DFT results

NbW<sub>3</sub>S<sub>7</sub>Se (P3m1) (under biaxial strain of +0.75% in the (0001) plane) was studied in rev-vdW-DF2, where its volume equals 18.7 Å³/atom.

Within r2SCAN, SrPO3 (I4/mmm) is found to have a volume of 10.9 Å³/atom.

Within PBEsol, TiAgSi<sub>2</sub> (P4/nmm) (remark: without LO-TO splitting) is found to have a highest zone-center phonon frequency of 322 cm-1.

Within MACE-MPA-0 (machine-learned potential), TiCoGe (P6<sub>3</sub>mc) is found to have a lowest optical phonon at the zone centre (negative if imaginary) of 128.3 cm⁻¹.

Within HSE06, Mo2TaNbAs6 (Cm) (at 3 GPa) is found to have a volume of 17.5 Å³/atom.

Within LDA, Rh<sub>2</sub>CoPtAl<sub>4</sub> (R-3m) (under biaxial strain of -2% in the (0001) plane) is found to have a net magnetic moment of 0.07 μB/atom.

Ni<sub>2</sub>AgSn (F-43m) was studied in r2SCAN, where its density of states within about 0.2 eV of the Fermi level equals 0.580 states/eV per atom and its mean Fermi velocity equals 6.120 10⁵ m/s.

Within r²SCAN+D3(BJ), BiSbSeTe<sub>2</sub> (R3m) is found to have a hole mass (harmonic mean over directions) of 0.229 m_e, a shear modulus (Hill average) of 20.31 GPa, a Young's modulus (Hill average) of 50.30 GPa, an elastic constant C11 of 79.22 GPa and an elastic constant C12 of 20.65 GPa.